KTP-type KSnO(PO₄), Sn-on-K antisite defect (SnK), site at 0.13 0.78 0.26, multiplicity 4, Wyckoff letter a / HSE06 (remark: further charges may be stable) / trap level E_t − E_v (2+/3+) 0.13 eV / trap depth E_c − E_t (2+/3+) 5.06 eV / trap level E_t − E_v (+/2+) 0.66 eV / trap depth E_c − E_t (+/2+) 4.53 eV
Ca11InSb9 (space group Iba2), (100) surface, ending in 2 Ca over Sb, from the bulk band edges / r²SCAN+rVV10 / electron affinity 2.68 eV
hafnium titanate (10-1) (space group P2/c, #13), outermost layer O, subsurface HfTiO₂ / r2SCAN / energy of occupied surface states above the valence band maximum 0.27 eV / direction-averaged surface stress (tensile positive) 0.8 N/m
Mg₄Te₃S (space group Pmn2₁, #31), interstitial H (Hᵢ) / HSE06 / trap level E_t − E_v (−/+) 1.48 eV / trap depth E_c − E_t (−/+) 1.85 eV